DFT results

NaRhS2 (R-3m)
functional: r²SCAN
m_e*: 0.40 m_0

tetragonal Ag4 K3 Rb1 Se4 (I4mm)
functional: r²SCAN
m_e*: 0.19 m_0